Calculated properties

Calculations on the (001) surface of AgCuF4 [P21/c] (5.3 Å film) with DFT (LDA) yield a mean nearest-neighbour (NN) spacing of 1.866 Å, a vertical distance between the film's topmost and bottommost nuclei of 4.012 Å and a minimum interatomic distance of 1.816 Å.
Calculations on ordered MoTe0.5S1.5 [Cm] with PBE+D3(BJ) yield a computed VBM–CBM gap of 0.61 eV.
Calculations on the (110) surface of CsKF2 [P4/mmm] (5.8 Å film) with PET-MAD-S 1.6 (machine-learned potential) yield a surface energy γ of 0.12 J m⁻².
Calculations on Ag1 Al6 Nb4 Si3 Zn2 [Pmm2] with DFT (PBEsol) (remark: doubtful: the cell and its end members may not have kept one structure) yield an enthalpy of mixing ΔH_mix from the Pmm2 end members Nb4Zn3Al6Si3 and Nb4Ag3Al6Si3 of 24.34 meV atom⁻¹.
Calculations on MgSnPbBr6 (magnesium tin lead bromide) [P312] with DFT (PBEsol) yield a cell volume per atom of 31.1 Å^3/atom.
With HSE06@PBE, we obtain for Se(i) (q = 0) in ordered RbLiSe0.5S0.5 [P21/m] (24-atom simulation cell) a computed maximum gap around the Fermi energy of 3.381 eV and a computed gap between the highest occupied and lowest unoccupied levels of 3.381 eV.
Calculations on a slab model of the (110) surface of BeSnP2 (beryllium tin phosphide) (~10 Å thick, indexed on the ordered crystal's axes, outermost P replaced by Sb) with DFT (r2SCAN) yield a valence band maximum below the vacuum level of 4.77 eV.
Calculations on an ultrathin sheet of In6 S1 Se5 [Cm] (layer number N = 1) with PBE+D3(BJ) (remark: doubtful) yield a reciprocal of the direction-averaged inverse hole effective mass of 4.181 m₀.
With DFT (PBE), we obtain for the (001) face of ZrTa2Si6 (zirconium tantalum silicide) [C222] (d_slab = 20.1 Å) a D(E) averaged from about 0.2 eV below to about 0.2 eV above EF of 0.385 states/eV per atom.
With DFT (PBE), we obtain for the (010) face of intermetallic VPtNi [Imm2] (d_slab = 5.5 Å) a D(E) averaged from about 0.2 eV below to about 0.2 eV above EF of 1.722 states/eV per atom.
Calculations on a (10-10) film of Nb2C (about 8 Å thick, with W for the outermost Nb) with DFT (LDA) yield a D(E) averaged from about 0.2 eV below to about 0.2 eV above EF of 0.764 states/eV per atom.
Calculations on an ultrathin sheet of ordered Sn0.5Ge0.5Se2 [C2/m] (layer number N = 1) with rVV10 yield an E_vac − E_CBM of 5.65 eV.
With DFT (PBEsol), we obtain for the (110) face of fluorite-type Al2Cu (d_slab = 10.1 Å) a mean nearest-neighbour (NN) spacing of 2.474 Å, a vertical distance between the film's topmost and bottommost nuclei of 8.100 Å and a minimum interatomic distance of 2.466 Å.
With DFT (LDA), we obtain for N(P) in Cl1 In2 P1 Pd3 [R3m] (substitution level 1/4) a D(E) averaged from about 0.4 eV below to about 0.4 eV above EF of 0.411 states/eV per atom.
Calculations on the (11-20) face of ordered AlAs0.25Sb0.75 [R3m] (d_slab = 8.5 Å) with DFT (r2SCAN) yield a mean nearest-neighbour (NN) spacing of 2.573 Å, a vertical distance between the film's topmost and bottommost nuclei of 7.159 Å and a minimum interatomic distance of 2.417 Å.
Calculations on O substituting for C in Zr2TaC [P63/mmc] (25% O) with DFT (PBE) yield a D(E) averaged from about 0.4 eV below to about 0.4 eV above EF of 0.829 states/eV per atom.